Calculated properties

Task: estimate the DFT-r2SCAN result for monoclinic CaTi$_2$TeO$_8$ in C2/m.
Answer: energy above the hull (EAH) 92 meV/atom, atomisation energy per atom 5.61 eV per atom, density 4.47 g/cm3 and formation energy with SOC -2.566 eV per atom

Q: What does DFT-r2SCAN give for hexagonal Zr$_2$PdPtAl$_2$ in P$\bar{6}$m2?
A: The Zr 4d PDOS per atom integrated over occupied states is 3.1, the Zr 4d-band center vs. E$_F$ (occupied states) is -2.39 eV, the Pd 4d PDOS per atom integrated over occupied states is 9.2, the Pd 4d-band center vs. E$_F$ (occupied states) is -3.80 eV, the Pt 5d PDOS per atom integrated over occupied states is 8.9 and the Pt 5d-band center vs. E$_F$ (occupied states) is -4.07 eV.

Task: estimate the DFT-r2SCAN result for trigonal BaCa$_2$O$_3$ in P$\bar{3}$m1.
Answer: mean net atomic charge of Ba from Bader analysis 1.45 e, mean net atomic charge of Ca from Bader analysis 1.54 e and mean net atomic charge of O from Bader analysis -1.51 e

Q: What does r2SCAN+U give for SrGa₂UBr₈ in P2/m?
A: The nearest-neighbour U–Br distance is 2.72 Å, the nearest-neighbour Ga–Br distance is 2.86 Å and the nearest-neighbour Sr–Br distance is 3.04 Å.

Task: estimate the DFT-r2SCAN result for Sc2NbGa3 in Cmmm.
Answer: K$_0$ 102 GPa

Task: estimate the DFT-HSE06 result for orthorhombic Sr$_3$CaMnTi$_3$O$_{12}$ in Pma2.
Answer: largest magnitude of the magnetisation integrated over one Mn-centred atomic sphere 2.59 μ_B

Task: estimate the r2SCAN+rVV10 result for monoclinic RhIrBi$_6$ in C2/m.
Answer: mean atomic volume 28 Å^3/atom

Q: What does DFT-r2SCAN give for cubic Fe$_3$Co$_5$ in Im$\bar{3}$m?
A: The calculated E$_g$ is 0.0 eV.